A (110) slab of B20 FeGe (#198) was studied in r2SCAN, where its surface energy equals 1.1 J/m². Within r2SCAN+U, a (12-32) slab of rhombohedral CuLaO3 is found to have a surface energy of 1.4 J/m².